| formula | space group | case | functional | remark | result |
|---|---|---|---|---|---|
| ZrRhPdAu | Pmmm, No. 47 | - | r²SCAN+SOC | - | volume 16 Å³ per atom |
| Rb4MgP2 | R-3m | - | DFT (r2SCAN) | - | hole effective mass (harmonic mean over directions) 2.446 m_0 |
| ordered Mg0.75Zn0.25O | Pm-3m, No. 221 | at 15 GPa | HSEsol | - | calculated energy gap 4.6 eV |
| BaY3Pd | Pm-3m | - | DFT (LDA) | without LO-TO splitting | highest-frequency Γ mode without LO–TO splitting 206 cm⁻¹ |
| Sc3Hf2ZrRu6 | Immm | - | PET-OMat-S (machine-learned potential) | - | volume 17 Å³ per atom |
| AuPt3 | Pmmm, No. 47 | - | DFT (PBEsol) | - | electrical resistivity at 300 K 11 micro-ohm cm |
| Ca2YCu3 | P4/mmm, No. 123 | - | PET-MAD-S 1.6 (machine-learned potential) | - | volume 22 Å³ per atom |
| Pd2AlSn3 | Pn-3m, No. 224 | - | vdW-DF-cx | doubtful: it includes the strain energy of another functional's geometry | enthalpy of formation -0.4 eV per atom |
| RbKCdO2 | I4mm | - | MACE-MPA-0 (machine-learned potential) | - | elastic stiffness coefficient c44 7.52 GPa; Poisson's ratio (Hill) 0.305; polycrystalline longitudinal elastic wave velocity vl 3.257 km/s; speed of sound (shear waves, polycrystal) 1.725 km/s; θD^el 197.5 K |
| Ta2Nb3WC4 | Pm, No. 6 | - | mBEEF | doubtful: it includes the strain energy of another functional's geometry | ΔH_mix relative to TaNb2C2 (R-3m) and TaW2C2 (R-3m) 0.165 meV atom⁻¹ |
| CdPbF6 | R-3 | +1.5% biaxial strain in the (0001) plane | OFR2 | - | E(ε) − E(0) 0.188 meV atom⁻¹; avg. in-plane stress (+ = tension) 0.309 GPa |
| PtAu2Al | I4/mcm, No. 140 | - | BEEF-vdW | - | N(E) within ~0.4 eV of EF 0.390 states/eV per atom |